{"compound": "scandium indium nitride (ScIn3N4)", "space_group": "P-43m, no. 215", "system": "C_N defect, 1 in 16", "method": "PBEsol", "net spin moment of the cell [μB]": 0.997, "largest spin moment on one atom [μB]": 0.330}
{"compound": "Cu2Sb-type MnAlGe", "space_group": "P4/nmm", "system": "(001) surface, 11.7 Å film", "method": "PBE", "work function [eV]": 4.46}
{"compound": "PdPtS2", "space_group": "P2/m", "system": "(100) surface, 21.4 Å film", "method": "PBE", "surface energy [J/m2]": 0.56}
{"compound": "IrCuAl2 intermetallic", "space_group": "P6_3mc, no. 186", "system": "(10-10) surface plane, 7.2 Å film", "method": "PBEsol", "mean distance to the nearest neighbour [Å]": 2.467, "distance between the film's outermost nuclei [Å]": 7.013, "shortest distance between two atoms [Å]": 2.423}
{"compound": "strontium platinum arsenide (SrPtAs)", "space_group": "P6_3/mmc, no. 194", "system": "(11-20) surface plane, 8.6 Å film", "method": "LDA", "remark": "doubtful: it includes the strain energy of another functional's geometry", "surface energy [J/m2]": 1.09}
{"compound": "indium aluminum phosphide (In2AlP3)", "space_group": "P1, no. 1", "method": "PBEsol", "lattice constant a [Å]": 4.057, "lattice constant b [Å]": 7.029, "lattice constant c [Å]": 10.72, "density [g/cm³]": 4.100, "mean distance to the nearest neighbour [Å]": 2.439, "mean distance from Al to its 4 nearest neighbours [Å]": 2.392}
{"compound": "CaBi2", "space_group": "Cmcm", "system": "(001) surface, 11.3 Å film", "method": "PET-OMat-S (machine-learned potential)", "surface energy [J/m2]": 0.47}
{"compound": "(111) face-centered cubic palladium surface", "system": "8.9 Å film", "method": "MACE-MPA-0 (machine-learned potential)", "surface energy [J/m2]": 1.35, "observed": "Pd (fcc, Fm-3m): mean surface energy 2.1 J/m²"}